Computed values

When F loss from TiF₄* to form TiF₃* and F* on the Si-terminated (111) facet of C54-type TiSi₂ already bearing 10.3 Cl adatoms per nm² (slab area 1.36 × 10⁻¹⁴ cm² per cell) is calculated with harmonic transition-state theory on optB88-vdW//rev-vdW-DF2 (remark: the same calculation in rev-vdW-DF2 missed its lab check on clean surfaces' barriers; the surface itself rearranges; the layer rearranges into a lower form than its reference; counts from the reactant's rearranged layer; the top may be too high, as its layer is in a higher form than the reactant's; may include a further rebuilding of the surface; a lower path, on which other bonds change too, may exist; only an estimate, as no saddle converged; may be too fast, as any rise to the separated fragments isn't counted), the log10(k_f/s⁻¹) at 200 °C is -16.1, the log10(k_f/s⁻¹) at 300 °C is -11.4 and the log10(k_f/s⁻¹) at 400 °C is -8.0.